Simulation summary

## Al7BSb8 [Imm2]
HSEsol results
harmonic average of the effective mass of holes over crystal directions: 0.335 m0